First-principles data

Ge3Si7 in Imm2, +1% uniaxial strain along [010] / DFT (r2SCAN) / lowest optical phonon frequency at Γ (imaginary shown as negative): 85.03 cm-1
GaInO4Zn in R3m, -3% uniaxial strain along [11-20] / DFT (PBEsol) (remark: doubtful) / total (electronic + ionic) dielectric constant: 11
VWPt2 in Cmmm / HISS+SOC / calculated E_gap: 0.0 eV
CdSnZnZr in Pmmm / SOGGA / volume: 19 Å^3/atom